Mo (space group Im-3m) by PBE -> N(E) within ~0.2 eV of EF 0.632 states/eV per atom, Fermi velocity averaged over the Fermi surface 7.824 10⁵ m/s
CoSi2, (110) film, about 9 Å thick, with W for the outermost Si by r2SCAN -> N(E) within ~0.2 eV of EF 0.554 states/eV per atom, spin polarization P close to the Fermi level -14.82 %, largest single-site spin moment (m_max) 0.446 Bohr magnetons
RuRh₂CoAl₄ (space group P4mm), (110) facet, 6.2 Å film by r2SCAN -> N(E) within ~0.2 eV of EF 0.575 states/eV per atom
Ti2Mo5 (space group C2/m), (001) surface, 13.9 Å film by r2SCAN -> N(E) within ~0.2 eV of EF 0.969 states/eV per atom